YSc2InN4 (C2/m) | DFT-PBEsol | conduction-band effective mass: 0.42 m_e
Sn3S2Se4 (C2/m) | DFT-PBE (remark: doubtful) | conduction-band effective mass: 0.37 m_e
TaAlPbBaO6 (F-43m) | DFT-PBEsol | conduction-band effective mass: 0.42 m_e
ReLiSrBaO6 (F-43m) | DFT-PBEsol | conduction-band effective mass: 0.91 m_e
beta-GaS (P63/mmc), sheet, 4 layers | r2SCAN+D3(BJ) | conduction-band effective mass: 0.51 m_e
Al4AsSb3 (Cm) | TPSS (remark: doubtful) | conduction-band effective mass: 0.27 m_e
Hf3S5Se (R3) | DFT-r2SCAN | conduction-band effective mass: 0.59 m_e
InB3N4 (P-43m) | r2SCAN+D3(BJ) | conduction-band effective mass: 0.84 m_e